* HCOO on Cu(111): rev-vdW-DF2 closest O(ads)–Cu(surf) contact 2.00 Å, oxygen–carbon bond length in the adsorbate 1.26 Å, carbon–hydrogen bond length in the adsorbate 1.11 Å